DFT results

compound, symmetry, system, theory, λe-ph, mean free path of electrons at room temperature [nm]
cubic Li₂PtSb, "F4̄3m, No. 216", -, r2SCAN, 0.545, 7.435
C54 TiSi₂, "Fddd, No. 70", +0.8% biaxial strain in the (100) plane, PBEsol, 0.277, 11.82
orthorhombic Pt₃Cd, "Cmmm, No. 65", -, r2SCAN, 0.303, 9.207
orthorhombic ZrGe₂, "Fddd, No. 70", -, r2SCAN, 0.431, 9.109